Simulation summary

## amorphous InGaZnO4, O atom (bonded to 1 In, 1 Ga and 1 Zn; 3.03 Å from the defect) at an O vacancy (charge 0; the missing O was bonded to 1 In and 3 Zn; nearest metals Zn at 1.6 Å, Zn at 1.8 Å, In at 1.9 Å, Zn at 2.5 Å and Ga at 3.3 Å)
LAK on r2SCAN geometries results
remark: such values missed their lab check; a learned potential made the glass
¹⁷O quadrupolar coupling constant C_Q: 4.38 MHz

## amorphous 1:1:4 indium-gallium-zinc oxide, O atom (bonded to 1 In and 3 Zn; 3.92 Å from the defect) at an O vacancy holding two H (charge +2; as one H on metal and a hydroxyl; the missing O was bonded to 4 Zn; nearest metals Zn at 2.0 Å, Zn at 2.3 Å, Zn at 2.3 Å, Zn at 2.3 Å and Zn at 3.5 Å)
LAK on r2SCAN geometries results
remark: such values missed their lab check; a learned potential made the glass; the sign means little, as η is near 1
¹⁷O quadrupolar coupling constant C_Q: -3.10 MHz